Simulation summary

* HfN (hafnium nitride) (space group Fm-3m, cubic), H(i) diffusion, H surrounded by 2 Hf and 2 N at the rate-determining saddle point for three-dimensional diffusion: DFT-r2SCAN shortest H-Hf distance 1.67 Å, shortest H-N distance 1.86 Å, distance of H from the nearest ideal Hf site 1.60 Å, length of H's hop 2.26 Å